Calculations on C₃₀H₁₈ (C2/c) (under an applied pressure of 6 GPa) with non-SCC DFTB+LJ (tight binding) yield a computed band-gap energy of 1.55 eV.
Calculations on V₂AlC MAX phase (P6₃/mmc) with BLYP yield a computed band-gap energy of 0.00 eV. In the lab, it shows a band gap of 0 eV (MAX phase, a metal, no gap).
With SCAN+rVV10, we obtain for W₂Re₂S₅Te₃ (P3m1) (under biaxial strain of -1% in the (0001) plane) a computed band-gap energy of 0.00 eV.
With GW (G₀W₀@r²SCAN), we obtain for Se₂Br (C2/m) a computed band-gap energy of 1.15 eV.
With GGA-PBEsol, we obtain for Ga₄NP₂As (Cm) (+1.5% [001] uniaxial strain) a computed band-gap energy of 0.00 eV.
With vdW-DF-cx, we obtain for CdCoF₅ (Immm) (+2.4% [010]/[001] shear strain) a computed band-gap energy of 0.00 eV.
With DSH, we obtain for Na₂MgTiS₄ (I4̄2m) a computed band-gap energy of 3.57 eV.
Calculations on orthorhombic BaSi₂ (Pnma) (under biaxial strain of +3.6% in the (100) plane) with GGA-PBEsol yield a computed band-gap energy of 0.64 eV. As measured, unstrained BaSi2 (orthorhombic, BaSi2 type, Pnma) has a band gap of 1.3 eV (300 K, indirect; one of two listed values).
Calculations on Au₆NiBi (P4/mmm) with GGA-PBEsol yield a computed band-gap energy of 0.00 eV.
Calculations on BaAgPS₄ (I4̄) with BLYP yield a computed band-gap energy of 2.53 eV.
With DFT-LDA, we obtain for HfPd₂O₆ (P3̄1m) a computed band-gap energy of 1.13 eV.
With GGA-PBEsol, we obtain for Rb₂AgLaCl₆ (Fm3̄m) (using the Cs₂AgLaCl₆ cell parameters) a computed band-gap energy of 3.29 eV.